DFT results

Task: estimate the ωB97M-V//r2SCAN+rVV10 result for the ligand transfer Cl* + HI → I* + HCl, which hands I to a top Cu atom (originally bonded to 3 Cl) on CuCl(110) (surface area of 1.60 nm² per cell) (remark: r2SCAN+rVV10 missed its lab check on barriers; a lower path may exist; includes a rearrangement after desorption; the whole slab distorted, so it may not be the real surface).
Answer: effective barrier including desorption, defined as the largest rise from any state to a later state 0.45 eV

Task: estimate the HSE06-D3(BJ)//r2SCAN+rVV10 result for the reaction H(g) + H* → H2(g) (abstraction by a radical) at a surface Si atom at a step's edge on bilayer-stepped 4H-SiC(000-1):H surface (A = 2.62 nm² per surface cell) (remark: r2SCAN+rVV10 missed its lab check on barriers; no saddle was found).
Answer: energetic span of the reaction path, desorption included (largest rise from any state to a later one) 0.09 eV

Q: What does RPBE on rescaled rev-vdW-DF2 geometries give for inward migration of C at Si-terminated C49-TiSi2(021) (axes a < c < b, 1.2 C atoms/nm², from its most stable site on the surface to that up to 2.37 Å deep) (remark: not checked against measurements; the real surface would probably be partly covered by its own adatoms)?
A: The ZPE-uncorrected overall barrier is 1.56 eV.

Q: What does BEEF-vdW on rescaled rev-vdW-DF2 geometries give for outward diffusion of O at the Si-terminated IrSi(011) surface (axes b < a < c, the most weakly bound atom of an adsorbed layer of 10.2 O atoms/nm² (8 per cell), with the others left on the surface, from its most stable site up to 2.15 Å deep to that on the surface) (remark: not checked against measurements; the layer reconstructs the surface, and other reconstructions may be lower; a whole plane shifted sideways, so it may depend on the slab's size; the highest saddle may be that of a move along the surface; the saddle leads to a state with a displaced host atom)?
A: The ZPE-uncorrected overall barrier is 1.56 eV.

Task: estimate the r2SCAN+rVV10 result for the etch step *Al + *OH + HCl(g) → *Al-Cl + H2O(g) (HCl turning OH into H2O; once the site has reacted with 1 HCl) on adsorbate-free (1-102) surface of alpha-phase Al2O3 (simulation cell of 1.22 nm²) (remark: not checked against measurements; a higher saddle may lie on the way; includes a rearrangement after desorption; the saddle covers only a later part of the step).
Answer: overall reaction barrier, taken as the greatest climb from any state to a later one on the energy profile including desorption 1.61 eV

Q: What does r2SCAN+rVV10 on rescaled rev-vdW-DF2 geometries give for near-surface P diffusion into the Si-terminated Mo3Si(110) slab (starting at the energetically preferred surface site and ending at the preferred site in the first 2.15 Å below the surface, 1.5 P atoms/nm²) (remark: not checked against measurements; the saddle leads to a state with a displaced host atom)?
A: The ZPE-uncorrected overall barrier is 3.33 eV.

Task: estimate the r2SCAN+rVV10 result for the etch step (*O)3Si(NH2) + HF(g) + H2O(g) → (*O)2SiF(NH2) + *OH + H2O(g) (HF breaking the Si-O back bond, with H2O as the proton's relay) on single-silanol-terminated (101) surface of α-cristobalite SiO2 with a hydroxyl density of 4.9 nm⁻² (simulation cell of 1.63 nm²) (remark: this method missed its lab check on barriers; a better way to the gas may need less; a proton is already shared or passed in the adsorbed state; other bonds change too).
Answer: overall reaction barrier, taken as the greatest climb from any state to a later one on the energy profile including desorption 1.81 eV

Q: What does rev-vdW-DF2 give for inward migration of oxygen at the stepped (211) surface of iridium (O coverage 15.1 nm⁻² (11 per cell), least strongly bound atom, lowest-energy adsorption site → lowest-energy subsurface site (depth ≤ 2.15 Å), others stay on the surface) (remark: not checked against measurements)?
A: The ZPE-uncorrected overall barrier is 2.37 eV, the ZPE correction to the activation energy is -0.02 eV and the frequency prefactor evaluated at 300 °C is 5.9e+12 s⁻¹.

Q: What does r2SCAN+rVV10 on rescaled rev-vdW-DF2 geometries give for inward diffusion of O at the Ru(0001) surface (the most weakly bound atom of an adsorbed layer of 15.7 O atoms/nm² (9 per cell), with the others left on the surface, from its most stable site on the surface to that up to 2.15 Å deep) (remark: not checked against measurements)?
A: The ZPE-uncorrected overall barrier is 5.08 eV.

Q: What does r2SCAN+rVV10 on rescaled rev-vdW-DF2 geometries give for diffusion of subsurface O toward the Si/Ti-terminated Ti5Si3(0001) surface (adsorbate density 10.4 O nm⁻² (5/cell), subsurface-to-surface path of the weakest-bound atom between its lowest-energy sites, initial depth up to 2.15 Å, remaining adsorbates on the surface) (remark: not checked against measurements; the slab may have a lower magnetic state; the saddle leads to a state with another adatom moved)?
A: The ZPE-uncorrected overall barrier is 2.60 eV.

Q: What does r2SCAN+rVV10 give for the etch step *CoF + *F → CoF2(g) (the Co is an adatom, and takes F from the terrace) on Co(0001) with 1.2 F per nm² on its terrace (0.84 nm² cell) (remark: not checked against measurements; the open-shell product is less sure)?
A: The effective barrier including desorption, defined as the largest rise from any state to a later state is 2.98 eV.

Q: What does BEEF-vdW on rescaled rev-vdW-DF2 geometries give for C out-diffusion at the Mo(111) surface (1.9 C/nm², subsurface (≤ 2.15 Å deep) → surface, most stable site of each) (remark: the same calculation in rev-vdW-DF2 missed its lab check)?
A: The ZPE-uncorrected overall barrier is 1.44 eV.